crystal  symmetry  system  method  remark  energy relative to the P63mc (form 1) structure [meV/atom]
6H-carborundum  P6₃mc  starting from P63mc structure 2  LDA  doubtful: it includes the strain energy of another functional's geometry  0.09